disordered RuO2 layer on Ru(0001), with 3.8 OH per nm² (a model of ruthenium's native oxide) versus amorphous SiO2 with 4.1 OH per nm², initial uptake of HfCl4 after the inhibitor bis(dimethylamino)dimethylsilane (100 Pa; a layer with a one-molecule gap in each cell wherever it stays), precursor at 10 Pa by transition-state theory on rev-vdW-DF2//r2SCAN+rVV10 (no better than guessing on published processes) (remark: this method missed its lab check on sticking probabilities; first steps on ideal surfaces, not a film's selectivity; one patch of a glass that a learned potential made; the slab has a lower form; this approach missed its lab check on selectivity; uptake on SiO2 may be too high; uptake on oxidised Ru is rough) → log10(rate on oxidised Ru / rate on SiO2) at 150 °C 2.3, log10(rate on oxidised Ru / rate on SiO2) at 250 °C 2.8